Calculated properties

1. gas-phase adduct of AlCl3 with CH3SH preceding protonolysis to Al(CH3S)Cl2 and HCl, S = 0: PBE0-D3(BJ)//ωB97X-D3(BJ) (remark: not checked against measurements) relative enthalpy ΔH at 298 K (isolated reactants taken as zero) -106.0 kJ/mol
2. HF-mediated splitting of the Ge–O bond in the GeF3-OSi(OH)3 cluster model of germanium silicate in aqueous media, 3 additional explicit waters, etchant concentration 1 mol/L, associative mechanism, alternative to the lowest-energy path located: ωB97M-V/C-PCM//B3LYP-D4 (remark: this method missed its lab check; rough, as a constrained structure stands in for a saddle) activation free energy at 25 °C (largest rise from the reactants or any earlier minimum) 53.9 kJ/mol
3. 2H-MoSe2 (P63/mmc), Pb on Mo's site, with the pure elements as reservoirs: r²SCAN+rVV10 with HSE06 band edges (remark: not checked against measurements) midgap formation energy 5.17 eV, energetically most favorable charge state, Fermi level halfway between VBM and CBM -1 e
4. bare cubic TaN(100), distorted, N atom (bonded to H, C and N, and to Ta of the surface) of intact adsorbed benzotriazole, coverage 0.65 per nm²: r²SCAN ΔSCF on r²SCAN+rVV10 geometries (remark: its lab check passed, but had no case like this; the thin slab distorts; the surface is metastable, as it has a lower form; the slab is probably too thin, so it may be 0.4 eV off) binding energy of the N 1s photoemission line (zero at the Fermi level, calibrated using one measured line) 400.76 eV, N 1s CLS relative to the substrate component 2.34 eV, initial-state contribution to the N 1s core-level shift relative to the substrate peak 1.25 eV, core-hole screening contribution to the N 1s BE shift relative to the substrate signal 1.09 eV
5. monoclinic (P21/c) Hf0.25Zr0.75O2 with Y on 6.25% of the cation sites and compensating vacancies on 1.56% of the O sites, stress-free, one quasi-random Zr23Hf7Y2O63 cell: r²SCAN+rVV10 monoclinic angle 99.2 deg, average volume per cation 35.36 Å3
6. breaking of the Zr-O bond by aqueous F⁻ in zirconium silicate modeled as the cluster Zr(OH)3-OSi(OH)3, 3 additional explicit H₂O, etchant at 1 mol L⁻¹, path starting with binding of the new group at the metal center: ωB97M-V/C-PCM//B3LYP-D4 (remark: this method missed its lab check; the change with temperature is unreliable; the metal has fewer neighbors than in many solids, so may react far more easily than its film; the metal may hold too few waters; ωB97M-V's barriers on metals are below measured ones; forms with a further bridge, which can be much lower, were left out) log10 of the pseudo-first-order Eyring rate constant per bond in s⁻¹ at 80 °C and 1 mol/L etchant 4.6
7. interface model of orthorhombic Hf0.5Zr0.5O2(100) on a-SiO2, O atom (bonded to 2 Hf at 2.07 to 2.39 Å and 2 Zr at 2.21 to 2.26 Å; 2.3 Å from the defect's centre; 5.4 Å into the orthorhombic Hf0.5Zr0.5O2 from the interface) at an O vacancy (charge +2; 4.5 Å into the orthorhombic Hf0.5Zr0.5O2 from the interface) in a stack: PBEsol ΔSCF on HSE06 geometries (remark: atoms' shifts narrowly missed their lab check; one small model of the interface; the alloy is an ordered stand-in) ΔBE (O 1s, same atom, with defect minus without) 0.40 eV, O 1s chemical shift due to initial-state effects, relative to the same atom in the defect-free system 0.50 eV, final-state relaxation contribution to the O 1s BE shift vs. the same atom with no defect -0.10 eV
8. the reaction N2H4* → 2 NH2* on Mo(321) precovered with 1.2 PhEt per nm², 1.67 nm² cell, PhEt: ethylbenzene: optB88-vdW//rev-vdW-DF2 (remark: the same calculation in rev-vdW-DF2 missed its lab check on clean surfaces' barriers; any barrier to entering the layer is left out) E_TS relative to the gas-phase reactant -1.63 eV
9. La-V co-doped m-ZrO2 (P21/c), 9.38 cat% La and 9.38 cat% V, 0 GPa, Zr26La3V3O64 quasirandom supercell, single configuration: HSE06 hybrid DFT mean static k value at fixed strain 23.9, lowest principal static dielectric constant at constant strain 19.0, intermediate principal value of the clamped static dielectric tensor 25.0, largest principal static relative permittivity ε^S 27.8
10. gas-phase abstraction Ru(C6H6)(chd) + F → Ru(cyclo[CH2CHCHCHCHCH])(C6H6) + HF, chd: 1,3-cyclohexadiene: ωB97M-V//ωB97X-D3(BJ) (remark: this method missed its lab check on transition metals' reaction enthalpies) heat of reaction ΔH at 298 K -207.6 kJ/mol, ΔG of reaction at 100 °C and 1 bar -215.7 kJ/mol, ΔG of reaction at 200 °C and 1 bar -218.0 kJ/mol, ΔG of reaction at 300 °C and 1 bar -220.4 kJ/mol, ΔG of reaction at 400 °C and 1 bar -222.7 kJ/mol
11. disilicon dinitride oxide (Cmc21, #36), S_i, in the lowest-lying minimum on its diffusion path: HSE06 hybrid DFT (remark: not checked against measurements) minimum principal component of the elastic dipole tensor, charge state -2, Fermi level at the valence band maximum (positive for expansion) 4.7 eV, elastic dipole tensor, middle principal component, q = -2, E_F at VBM, positive if the defect expands the lattice 14.3 eV, P_max(q = -2, E_F = E_VBM), largest eigenvalue of the elastic dipole tensor (positive = expansion) 24.0 eV
12. Be-substituted 4H-SiC (P63mc, 2.78% of C atoms replaced, dopant density 1.3×10²¹ cm⁻³), periodic array of neutral dopants, site beside 4 Si (quasi-cubic), at the undoped r2SCAN lattice, site symmetry 3m: r2SCAN meta-GGA (remark: not checked against measurements; another form is close in energy, and other methods may prefer it) interatomic distance from Be averaged over its first nearest neighbors (1NN) 2.034 Å, shortest bond length around Be 1.984 Å, longest first-neighbour distance around the beryllium atom 2.051 Å, off-centre displacement of beryllium 0.06 Å, magnetic moment per dopant atom 2 μ_B, average nearest-neighbor distance of the replaced atom in the undoped crystal 1.887 Å
13. gaseous AlH(iBu), name: hydrido(isobutyl)aluminium: binary-encounter-Bethe (BEB) theory on G0W0 levels//ωB97X-D3(BJ) (remark: not checked against measurements) electron-impact ionization rate constant (Maxwellian EEDF, T_e = 2 eV) 8e-16 m³/s, electron-impact ionization rate constant (Maxwellian EEDF, T_e = 3 eV) 4.9e-15 m³/s, electron-impact ionization rate constant (Maxwellian EEDF, T_e = 5 eV) 2.7e-14 m³/s, electron-impact ionization rate constant (Maxwellian EEDF, T_e = 10 eV) 1.3e-13 m³/s
14. H-covered Ge(001)-2×1, reaction CH3(g) + H* → CH4(g) (abstraction by a radical) at a surface Ge atom, 2.56 nm² cell: RPBE//r²SCAN+rVV10 (remark: not checked against measurements) adsorption energy before reaction, E(adsorbed) − E(separated) 0.15 eV, ΔE_rxn from the separated reactants to the separated products -1.70 eV, product-complex energy relative to the separated reactants (products adsorbed, not yet desorbed) -1.62 eV, E_des (product) -0.09 eV
15. Hf0.5Zr0.5O2 (polar orthorhombic Pca2₁) doped with Eu on 12.5% of the cation sublattice and charge-balanced by vacancies on 3.12% of O sites, unstressed, one Hf14Zr14Eu4O62 special quasi-random structure, single-domain, long axis labelled 1, positive 3 along the polarization relative to the fluorite parent phase: r²SCAN+rVV10 (remark: not checked against measurements) C11 328 GPa, C22 372 GPa, C33 375 GPa, C23 132 GPa, C13 117 GPa, C12 145 GPa
16. a-In–Ga–Zn–O with cation ratio In:Ga:Zn = 2:3:1, Ga atom (bonded to 5 O and 1 H; to 5 O without the defect; 1.80 Å from the defect) at an O vacancy with one H 4.2 Å away (charge -1; as H on metal; the missing O was bonded to 2 In and 2 Ga; the metals nearest to the vacant site are In at 1.6 Å, Zn at 1.8 Å, Ga at 1.9 Å, Ga at 3.1 Å and Ga at 3.6 Å): HSE06 on r²SCAN geometries (remark: such values missed their lab check; a learned potential made the glass; it may ionize in a larger cell; metals trap two of the electrons, and in HSE06 such forms are almost never as stable as charge +1) ⁷¹Ga quadrupolar coupling constant C_Q 16.6 MHz
17. beta-Ga2O3 (C2/m), N on O's site next to S on O's site, charge 0, spin 1/2, on the O site with 3 Ga at a mean 1.91 Å and the O site with 3 Ga at a mean 1.87 Å, about C1 symmetry, nucleus: S with 3 Ga at 2.19 to 2.28 Å, part of the defect, 3.21 Å from the atom with the most spin: DD-PBE0 on HSE06 geometries (remark: this charge is never the stable one; the isotropic part lacks core polarization) A_iso(³³S) 0.11 MHz, dipolar part T of the ³³S hyperfine tensor (A∥ = A_iso + 2T) 2.98 MHz
18. amorphous ZrB2 with one Zr atom replaced by Ta, site average: RPBE on r²SCAN geometries (remark: not checked against measurements; a learned potential made the glass) E_f of the substitutional defect relative to bulk Ta and bulk Zr 0.53 eV
19. clean Ru(0001) surface, band of the umbrella of CH3 bonded to C (2 modes per cell) at the reacting site after the step ZnEt2 → ZnEt* + Et*, lateral cell size 1.0 nm²: r²SCAN+rVV10 (remark: such values missed their lab check in r2SCAN+rVV10; the product may have lower forms) ω_harm (intensity-weighted mean) 1390 cm-1
20. adsorbate-free amorphous InGaZnO4, one impact of a neutral 35 eV Ar atom, normal incidence, impact line 0.86 Å from an O atom 2.0 Å below the top and 1.02 Å from a Zn atom 2.0 Å below the top, slab at 0 K: r²SCAN molecular dynamics (remark: not checked against measurements; one trajectory, not a mean; a learned potential made the glass) count of broken slab bonds among the remaining atoms after relaxation 8, count of newly formed bonds among the remaining slab atoms after relaxation 11
21. polar orthorhombic (Pca21) ZrO2 with Eu on 12.5% of the cation sites and compensating vacancies on 3.12% of the O sites, stress-free, one quasi-random Zr28Eu4O62 cell: HSE06 hybrid DFT (remark: not checked against measurements; a more distorted form of the stress-free polar phase is lower) direction-averaged optical permittivity 4.53
22. reaction of the OH⁻ anion with GaCl2(H2O)–OGa(OH)2(H2O) (model compound for Ga2O3) that cleaves the Ga–O linkage in water, reactants plus 3 explicit H2O, etchant conc. 1 M, hydrolysis route: r²SCAN-D4/SMD//B3LYP-D4 (remark: this method missed its lab check; the metal has fewer neighbors than in many solids, so may react far more easily than its film; the metal may hold too few waters; ωB97M-V's barriers on metals are below measured ones; forms with a further bridge, which can be much lower, were left out) activation free energy at 25 °C (largest rise from the reactants or any earlier minimum) 27.8 kJ/mol, log10 of the pseudo-first-order Eyring rate constant per bond in s⁻¹ at 25 °C and 1 mol/L etchant 7.9
23. P-on-In defect near the interface of Al2O3 on an In-terminated InP(001) substrate, interface 1, upper (001) surface of InP, cation-terminated, adjoining Al2O3: site 0.4 Å within InP, bonded to 3 O + 2 P: HSE06 hybrid DFT (remark: one site in one model; one charge is only metastable; this method missed its lab check) thermodynamic charge-state transition energy (-1/-2) from the valence band top of InP 1.52 eV, E_CBM(InP) − ε(-1/-2) -0.20 eV, thermodynamic transition level ε(-1/-2) relative to the valence band maximum of amorphous Al2O3 3.24 eV, thermodynamic transition level (-1/-2), energy below the conduction band minimum of amorphous Al2O3 2.20 eV
24. a-In–Ga–Zn–O with cation ratio In:Ga:Zn = 3:1:1, O atom (bonded to 2 In, 1 Ga and 1 Zn; 3.17 Å from the defect) at an O vacancy (charge 0; the missing O was bonded to 4 In; nearest metals In at 1.8 Å, In at 1.9 Å, In at 2.3 Å, In at 2.8 Å and Zn at 3.8 Å): r2SCAN meta-GGA (remark: such values missed their lab check; a learned potential made the glass; the structure isn't a minimum in HSE06; includes a lasting rearrangement of the glass) ¹⁷O quadrupole coupling C_Q (eQV_zz/h) 1.54 MHz, EFG asymmetry parameter η 0.64